DFT results

We ran r2SCAN on orthorhombic Ti₅ON₄ (space group Immm) and found that its relative width of the superconducting gap distribution on the Fermi surface in r2SCAN, with any spin-orbit coupling correction is 33 %, its London magnetic penetration depth of the defect-free crystal (r2SCAN plus any SOC correction) is 40 nm, its clean-limit coherence length (r2SCAN, with any SOC correction) is 14 nm, its λ⟨ω²⟩ (r2SCAN, with any SOC correction) is 1374 meV² and its α²F-weighted log-average phonon energy from r2SCAN, including any correction for SOC is 26.7 meV.
When triclinic Sr₂Nb₂O₇ (space group P1̄) is calculated with r2SCAN, the bulk modulus B_0 is 79 GPa.